DFT (PBE) gives TlYS2 (R-3m) (on the lattice of TlBiS2) a calculated band-gap energy of 1.6 eV.
DFT (r2SCAN) gives GaAu (P4/nmm) a volumetric mass density of 12.61 g/cc, a mean nearest-neighbour distance of 2.579 angstrom, a cell parameter a of 3.668 angstrom, a length of lattice vector c of 5.221 angstrom and a Ga-site bond length averaged over the 14 nearest neighbours of 3.092 angstrom.